DFT results

[rev-vdW-DF2] solid C3H6AsN (SMILES C[As](C)C#N), molecular solid crystallizing in P-1, primitive cell containing 2 formula units (remark: this method missed its lab check on differences between like compounds): zero-point energy change on sublimation = -3.4 kJ mol⁻¹